monolayer α-In2Se3-type AlInS3 whose planes run S, Al, S, In, S from the bottom, reversed form, fourfold metal above, in the cell of the polar form with fourfold metal below / r2SCAN+rVV10 (remark: not checked against measurements) / shortest Al-S distance (Al with 6 neighbors): 2.40 Å / longest Al-S distance (Al with 6 neighbors): 2.61 Å / shortest In-S distance (In with 4 neighbors): 2.39 Å / longest In-S distance (In with 4 neighbors): 2.48 Å